Simulation summary

| crystal | symmetry | system | method | work function [eV] |
|---|---|---|---|---|
| Zr5Pb3Se | P63/mcm | (0001) surface, ending in Zr2Se over Zr3Pb3 | r2SCAN meta-GGA | 3.11 |